TiN in P6_3/mmc
functional: PBEsol
density of states within about 0.2 eV of the Fermi level: 0.476 states/eV per atom
mean Fermi velocity: 4.937 10⁵ m/s